| Crystal | Space group | Method | Result |
|---|---|---|---|
| PuVO4 | I41/amd | r²SCAN | largest atomic magnetic moment 4.34 Bohr magnetons; net magnetization 0.00 T; E(lowest non-FM order) − E(FM) -10 meV per magnetic atom |
| GdAlBr | P-3m1 | r2SCAN+rVV10 | largest atomic magnetic moment 7.12 Bohr magnetons; net magnetization 0.00 T; absolute DOS spin polarization at EF 0.0 %; E(lowest non-FM order) − E(FM) -4 meV per magnetic atom |